Simulation summary

## CsYP2Se4S3 in C2
r2SCAN+rVV10 results
electron density-of-states effective mass: 1.2 m0
effective density of states for electrons at T = 300 K: 3.3e+19 cm^-3
energy offset of the second conduction band from the first: 0.63 eV
hole effective mass m_p*: 1.9 m0
density of states effective mass of holes: 3.0 m0
N_v at 300 K: 1.3e+20 cm^-3

## BiCrO4F in C2/m, No. 12
r2SCAN meta-GGA results
electron density-of-states effective mass: 3.1 m0
effective density of states for electrons at T = 300 K: 1.4e+20 cm^-3
energy offset of the second conduction band from the first: 0.38 eV
hole effective mass m_p*: 2.6 m0
density of states effective mass of holes: 4.6 m0
N_v at 300 K: 2.5e+20 cm^-3

## thallium rhodium fluoride Tl2RhF6 in P-3m1, No. 164
r2SCAN meta-GGA results
electron density-of-states effective mass: 14 m0
effective density of states for electrons at T = 300 K: 1.3e+21 cm^-3
energy difference from the first conduction band to the next with the same spin: 2.08 eV
hole effective mass m_p*: 5.7 m0
density of states effective mass of holes: 11 m0
N_v at 300 K: 9.3e+20 cm^-3

## K3LuSb2O6 in P-3m1, No. 164
r2SCAN meta-GGA results
electron density-of-states effective mass: 1.1 m0
effective density of states for electrons at T = 300 K: 3e+19 cm^-3
energy offset of the second conduction band from the first: 1.16 eV
hole effective mass m_p*: 1.2 m0
density of states effective mass of holes: 1.1 m0
N_v at 300 K: 3e+19 cm^-3

## barium cobalt rhodium oxide BaCoRhO6 in P1, No. 1
r2SCAN+U results
electron density-of-states effective mass: 6.4 m0
effective density of states for electrons at T = 300 K: 4.1e+20 cm^-3
energy difference from the first conduction band to the next with the same spin: 0.22 eV
hole effective mass m_p*: 7.5 m0
density of states effective mass of holes: 9.9 m0
N_v at 300 K: 7.8e+20 cm^-3

## Li4FeGeO6 in C2, No. 5
r2SCAN+U results
electron density-of-states effective mass: 6.2 m0
effective density of states for electrons at T = 300 K: 3.8e+20 cm^-3
energy difference from the first conduction band to the next with the same spin: 1.35 eV
hole effective mass m_p*: 3.1 m0
density of states effective mass of holes: 5.5 m0
N_v at 300 K: 3.3e+20 cm^-3

## NdPO4 in P21/c
r2SCAN meta-GGA results
electron density-of-states effective mass: 1.8 m0
effective density of states for electrons at T = 300 K: 6e+19 cm^-3
energy offset of the second conduction band from the first: 0.00 eV
hole effective mass m_p*: 4.4 m0
density of states effective mass of holes: 4.8 m0
N_v at 300 K: 2.6e+20 cm^-3

## thallium zirconium fluoride TlZrF5 in P21/c, No. 14
r2SCAN meta-GGA results
electron density-of-states effective mass: 2.1 m0
effective density of states for electrons at T = 300 K: 7.5e+19 cm^-3
energy offset of the second conduction band from the first: 0.00 eV
hole effective mass m_p*: 2.1 m0
density of states effective mass of holes: 3.0 m0
N_v at 300 K: 1.3e+20 cm^-3

## Nd4FeOS6 in P63mc, No. 186
r2SCAN meta-GGA results
electron density-of-states effective mass: 6.0 m0
effective density of states for electrons at T = 300 K: 3.7e+20 cm^-3
energy difference from the first conduction band to the next with the same spin: 0.00 eV
energy separation to the opposite-spin conduction band minimum: 1.63 eV
hole effective mass m_p*: 16 m0
density of states effective mass of holes: 9.0 m0

## AgScGeS3 in Cmcm, No. 63
r2SCAN meta-GGA results
electron density-of-states effective mass: 0.79 m0
effective density of states for electrons at T = 300 K: 1.8e+19 cm^-3
energy offset of the second conduction band from the first: 1.03 eV
hole effective mass m_p*: 0.58 m0
density of states effective mass of holes: 0.78 m0
N_v at 300 K: 1.7e+19 cm^-3

## strontium manganese niobium oxide Sr3MnNb2O9 in P-3m1, No. 164
r2SCAN+U results
electron density-of-states effective mass: 1.1 m0
effective density of states for electrons at T = 300 K: 2.8e+19 cm^-3
energy difference from the first conduction band to the next with the same spin: 0.11 eV
hole effective mass m_p*: 2.9 m0
density of states effective mass of holes: 6.1 m0
N_v at 300 K: 3.8e+20 cm^-3

## NiV3(PO4)6 in P1, No. 1
r2SCAN+U results
electron density-of-states effective mass: 1.7 m0
effective density of states for electrons at T = 300 K: 5.8e+19 cm^-3
energy difference from the first conduction band to the next with the same spin: 0.75 eV
energy separation to the opposite-spin conduction band minimum: 0.85 eV
hole effective mass m_p*: 5.3 m0
density of states effective mass of holes: 4.9 m0

## cesium cerium tungsten oxide Cs2CeW3O12 in R-3m, No. 166
r2SCAN meta-GGA results
electron density-of-states effective mass: 14 m0
effective density of states for electrons at T = 300 K: 1.4e+21 cm^-3
energy offset of the second conduction band from the first: 0.00 eV
hole effective mass m_p*: 2.4 m0
density of states effective mass of holes: 2.7 m0
N_v at 300 K: 1.1e+20 cm^-3

## lithium calcium hafnium fluoride Li2CaHfF8 in I-4, No. 82
r2SCAN meta-GGA results
electron density-of-states effective mass: 28 m0
effective density of states for electrons at T = 300 K: 3.8e+21 cm^-3
energy offset of the second conduction band from the first: 0.91 eV
hole effective mass m_p*: 9.7 m0
density of states effective mass of holes: 20 m0
N_v at 300 K: 2.3e+21 cm^-3

## C13H17NO in P21, No. 4
r2SCAN+rVV10 results
electron density-of-states effective mass: 6.7 m0
effective density of states for electrons at T = 300 K: 4.4e+20 cm^-3
energy offset of the second conduction band from the first: 0.00 eV
hole effective mass m_p*: 9.8 m0
density of states effective mass of holes: 6.5 m0
N_v at 300 K: 4.1e+20 cm^-3

## Rb2TiCl4F2 in C2/m, No. 12
r2SCAN+rVV10 results
electron density-of-states effective mass: 5.0 m0
effective density of states for electrons at T = 300 K: 2.8e+20 cm^-3
energy offset of the second conduction band from the first: 0.56 eV
hole effective mass m_p*: 1.8 m0
density of states effective mass of holes: 2.6 m0
N_v at 300 K: 1.1e+20 cm^-3